Computed values

Calculations on the ligand transfer O* + NbF5 → O-NbF4* + F*, which hands F to a top Hf atom (originally bonded to 5 O) on a-HfO$_2$ surface, no adsorbates (lateral cell area of 1.19 nm²) with rev-vdW-DF2//r2SCAN+rVV10 (remark: not checked against measurements; a higher saddle may lie on the way; one patch of a glass that a learned potential made) yield a transition-state energy relative to the separated reactants of -2.69 eV and a barrier height for the reverse reaction of 0.21 eV.
Calculations on the reaction Si-O + HF → Si-F + H-O of one molecule with one Si-O bond in Si$_{32}$C$_{16}$O$_{48}$H$_{32}$ supercell representing OSG (SiCOH) with one CH$_2$ bridge per three oxygen bridges (attack at the Si of one SiO4 unit, 1.62 Å bond taken as typical, leaving O shared by 2 Si with a bridging angle of 144°) with r2SCAN+rVV10 (remark: barely checked against measurements; the glass is a bond-switching model; probably about 0.2 eV too low, to judge by coupled cluster on molecules) yield an energy of the activated complex relative to the free gas and the bare glass of 0.93 eV and an E$_{TS}$ − E(lowest state of the molecule beside the bond) of 1.43 eV.
With optB88-vdW//r2SCAN+rVV10, we obtain for the reaction N-H* + HfCpCl3 → N-Hf(C5H5)Cl2* + HCl (HfCpCl3 = trichloro(cyclopentadienyl)hafnium) at a full inhibitor layer of acetylacetone (enol) (bound by Hacac + NH2* → C5H7O2* + NH3; 3.4 per nm²) on amorphous Si3N4 with 4.3 NH2 and 4.3 NH per nm² (1.16 nm² cell) (remark: not checked against measurements; from a constrained structure, not a true saddle; its edge-sharing tetrahedra may be unusually reactive; one patch of a glass that a learned potential made; the slab has a lower form) a transition-state energy relative to the separated reactants of 4.87 eV, an energy barrier with respect to the adsorbed state of 6.10 eV and a change in transition-state energy due to the inhibitor (inhibited − uninhibited, most favorable site on each) of 5.53 eV.
With rev-vdW-DF2//r2SCAN+rVV10, we obtain for the reaction HfCp(NMe2)3 → Hf(C5H5)(NMe2)2* + NMe2* (HfCp(NMe2)3 = (cyclopentadienyl)tris(dimethylamido)hafnium) at a full inhibitor layer of octylphosphonic acid (bound by OctPO3H2 → PC8H18O3* + ½ H2; 5.4 per nm²), less one molecule per cell, on bare W(110) slab (lateral cell area: 1.48 nm²) (remark: not checked against measurements; a surface atom is drawn up, over an unknown barrier; from a constrained structure, not a true saddle; the inhibitors move aside, over an unknown barrier; the reference layer relaxed to a lower form) a transition-state energy relative to the separated reactants of 8.95 eV, an energy barrier with respect to the adsorbed state of 9.57 eV and a change in transition-state energy due to the inhibitor (inhibited − uninhibited, most favorable site on each) of 11.33 eV.
With rev-vdW-DF2//r2SCAN+rVV10, we obtain for the reaction MoOCl4 → MoCl4* + O* at a full inhibitor layer of aniline (bound by aniline → C6H6N* + ½ H2; 2.6 per nm²) on bare Mo(110) slab (lateral cell area: 1.54 nm²) (remark: not checked against measurements; from a constrained structure, not a true saddle) a transition-state energy relative to the separated reactants of -0.56 eV and a change in transition-state energy due to the inhibitor (inhibited − uninhibited, most favorable site on each) of 5.09 eV.
With r2SCAN+rVV10, we obtain for the reaction Ru(tmm)(CO)3 → Ru(tmm)(CO)2* + CO* (Ru(tmm)(CO)3 = tricarbonyl(trimethylenemethane)ruthenium) on bare Ru(0001) slab (lateral cell area: 1.01 nm²) (remark: this method missed its lab check on barriers; an unconfirmed saddle) a transition-state energy relative to the separated reactants of -3.94 eV.
With ωB97M-V//r2SCAN+rVV10, we obtain for the reaction O-H* + SiMe2Cl2 → O-SiMe2Cl* + HCl (SiMe2Cl2 = dichlorodimethylsilane) on OH-terminated amorphous SiO$_2$ (4.1 OH nm⁻²) (lateral cell area: 1.45 nm²) (remark: r2SCAN+rVV10 missed its lab check on barriers; one patch of a glass that a learned potential made; the reference surface relaxed to a lower form; the slab has a lower form) a transition-state energy relative to the separated reactants of 0.23 eV.
With ωB97M-V//r2SCAN+rVV10, we obtain for the reaction O-H* + MoO2Cl2 → O-MoO2Cl* + HCl (first ligand exchange) on hydroxylated bixbyite In$_2$O$_3$(111) with 3.4 bridging OH/nm² (1.78 nm² slab cell) (remark: r2SCAN+rVV10 missed its lab check on barriers) a transition-state energy relative to the separated reactants of -1.14 eV and an E$_b$,rev referenced to the adsorbed products of 0.26 eV.
With r2SCAN+rVV10, we obtain for the reaction Si-CH3 + HCl → Si-Cl + CH4 of one molecule with one Si-CH3 bond in porous organosilicate glass (SiCOH) with a CH3:Si ratio of 2:3 (Si$_{27}$C$_{18}$O$_{45}$H$_{54}$ model) (lowest-lying among such bonds considered) (remark: barely checked against measurements; the glass is a bond-switching model; probably about 0.2 eV too low, to judge by coupled cluster on molecules) an energy of the activated complex relative to the free gas and the bare glass of 1.42 eV.
With r2SCAN+rVV10, we obtain for the reaction [C5H13O2Si]* + Ru(tmm)(CO)3 → [C5H13O2Si]Ru(tmm)(CO)2* + CO (Ru(tmm)(CO)3 = tricarbonyl(trimethylenemethane)ruthenium) at a full inhibitor layer of trimethoxy(propyl)silane (bound by Si(nPr)(OMe)3 + H* → SiC5H13O2* + CH4O; 2.0 per nm²) on amorphous WO3 with 4.1 OH per nm² (a model of tungsten's native oxide) (1.46 nm² cell) (remark: not checked against measurements; an unconfirmed saddle; one patch of a glass that a learned potential made) a transition-state energy relative to the separated reactants of 1.39 eV and an energy barrier with respect to the adsorbed state of 1.94 eV.
With r2SCAN+rVV10, we obtain for the reaction [C5H5N]* + Mo(CO)6 → [C5H5N]Mo(CO)5* + CO at a full inhibitor layer of pyridine (bound by pyridine → pyridine*; 0.9 per nm²) on amorphous Al2O3 with 7.2 OH per nm² (1.11 nm² cell) (remark: not checked against measurements; from a constrained structure, not a true saddle; one patch of a glass that a learned potential made; the slab has a lower form) a transition-state energy relative to the separated reactants of 1.40 eV and an energy barrier with respect to the adsorbed state of 2.29 eV.
Calculations on the reaction Si-H + NH3 → Si-NH2 + H2 of one molecule with one Si-H bond in Si$_{44}$N$_{62}$H$_{26}$ supercell representing amorphous SiN:H with 20 at% H (lowest-lying among such bonds considered) with rev-vdW-DF2 on r2SCAN+rVV10 geometries (remark: barely checked against measurements; the glass is a bond-switching model; probably about 0.2 eV too low, to judge by coupled cluster on molecules) yield an energy of the activated complex relative to the free gas and the bare glass of 0.78 eV.
With r2SCAN+rVV10, we obtain for the reaction O-H* + MoOF4 → O-MoF4(OH)* on wurtzite CoO(0001) with 5.7 bridging OH per nm² (a model of native cobalt oxide) (lateral cell area: 1.40 nm²) (remark: this method missed its lab check on barriers; a higher saddle may lie on the way; other bonds change too) a transition-state energy relative to the separated reactants of -1.99 eV.
Calculations on the reaction Si-CH3 + HCl → Si-Cl + CH4 of one molecule with one Si-CH3 bond in methylated silica glass (SiCOH) with three Si atoms per methyl group (simulation cell Si$_{30}$C$_{10}$O$_{55}$H$_{30}$) (a single typical 1.83 Å bond between the attacked Si (bound to 3 O, 1 C) and the leaving C (bound to 3 H, 1 Si, angles to the bond 109°, 111°, 112°)) with r2SCAN+rVV10 (remark: barely checked against measurements; the glass is a bond-switching model; probably about 0.2 eV too low, to judge by coupled cluster on molecules) yield an energy of the activated complex relative to the free gas and the bare glass of 1.73 eV and an E$_{TS}$ − E(lowest state of the molecule beside the bond) of 1.97 eV.
With rev-vdW-DF2//r2SCAN+rVV10, we obtain for the reaction RuO4 → RuO3* + O* at a full inhibitor layer of butanal (bound by butanal → C4H7O* + ½ H2; 5.6 per nm²) on clean TiN (100) facet (lateral cell area: 1.78 nm²) (remark: not checked against measurements; a higher saddle may lie on the way; from a constrained structure, not a true saddle; its electronic state is in doubt; the inhibitors move aside, over an unknown barrier; the top may be a constrained point on the way into the layer) a transition-state energy relative to the separated reactants of 0.02 eV and a change in transition-state energy due to the inhibitor (inhibited − uninhibited, most favorable site on each) of 5.64 eV.
With rev-vdW-DF2//r2SCAN+rVV10, we obtain for the reaction HfCl4 → HfCl3* + Cl* at a full inhibitor layer of acetylacetone (enol) (bound by Hacac + OH* → C5H7O2* + H2O; 2.5 per nm²) on model Ru native oxide: disordered RuO$_2$ overlayer on Ru(0001), 3.8 OH per nm² (lateral cell area: 1.57 nm²) (remark: not checked against measurements; its electronic state is in doubt; one patch of a glass that a learned potential made) a transition-state energy relative to the separated reactants of -0.44 eV, an energy barrier with respect to the adsorbed state of 1.00 eV, a change in transition-state energy due to the inhibitor (inhibited − uninhibited, most favorable site on each) of 1.21 eV and an adsorbed-product state energy with respect to the isolated reactants of -1.25 eV.